First-principles data

PBEsol predicts that Be2Zn5S4Se3 [R3m] has a lowest zone-center optical phonon frequency (negative if imaginary) of 34.82 cm⁻¹, an ε_∞ (isotropic average) of 6.319, a direction-averaged lattice contribution to the thermal conductivity at room temperature of 11.59 W/m-K, a lattice contribution to the thermal conductivity normal to the c axis at room temperature of 13.36 W/m-K, a κ_ph ∥ c at room temperature of 8.042 W/m-K and an isotopically pure lattice thermal conductivity κ_pure at room temperature, averaged over x, y and z of 12.13 W/m-K.
SevenNet-0 (machine-learned potential) predicts that Ti2W [I4/mmm] (+3% biaxial strain in the (001) plane, other dimensions held) has a lowest zone-center optical phonon frequency (negative if imaginary) of 80.01 cm⁻¹.
r²SCAN+D3(BJ)-ATM gives LN-type zinc metatitanate (uniaxial [0001] strain of -1.5%) a lowest zone-center optical phonon frequency (negative if imaginary) of 129.2 cm⁻¹, an ε_∞ (isotropic average) of 5.587, a directionally averaged long-wavelength refractive index of 2.364 and a birefringence (n_e − n_o) of -0.150.
HSE06 predicts that V5Cr [P4/mmm] has a lowest zone-center optical phonon frequency (negative if imaginary) of -114.4 cm⁻¹.